First-principles data

silanol-terminated SiO$_2$(101) in the α-cristobalite structure, α$_{OH}$ = 4.9 OH/nm² (single silanols only), reaction O-Ru(C5H5)* + H2O + H2O → O-Ru(OH)* + CpH + H2O (co-reactant's ligand exchange; following O-H* + RuCp2 → O-Ru(C5H5)* + CpH; the grafted Ru is bonded to one O and one OH of the surface), 1.63 nm² surface cell by HSE06-D3(BJ)//r2SCAN+rVV10 (remark: not checked against measurements) → binding energy of both co-adsorbed molecules before reaction, negative if bound -1.57 eV, energy change on going from the separated reactants to the separated products 2.57 eV, reaction energy from separated reactants to separated products, best site found 2.18 eV